Task: estimate the PBE result for Sr substituting for K in KO3Cl phase II (R3m) (1 in 7) (remark: doubtful: it includes the strain energy of another functional's geometry).
Answer: substitution energy 0.36 eV